First-principles data

Crystal  System  Method  Remark  Result
an isolated pair of neutral B and F atoms  lowest electronic state found, the interaction energy over the bare nuclei's repulsion  scalar-relativistic r2SCAN  not checked against measurements  screening function of the repulsive pair potential at 0.25 Å 0.271; screening function of the repulsive pair potential at 0.3 Å 0.223; screening function of the repulsive pair potential at 0.35 Å 0.188; screening function of the repulsive pair potential at 0.4 Å 0.161; screening function of the repulsive pair potential at 0.45 Å 0.134; screening function of the repulsive pair potential at 0.5 Å 0.107
lanthanum-doped Hf$_{0.5}$Zr$_{0.5}$O$_2$ in the polar Pca2_1 phase, La on 6.25% of cation sites with compensating V_O on 1.56% of O sites  stress-free, one quasi-random Hf15Zr15La2O63 cell, single domain, axis 1 the long one and 3 along the polarization as counted from fluorite  DFT-PBEsol  not checked against measurements  d33 -2.5 pm/V; d31 -2.4 pm/V; d32 -2.8 pm/V; d15 -3.7 pm/V; d24 8.2 pm/V; d$_{33}$,f of a substrate-clamped film along the c axis -4.28 pm/V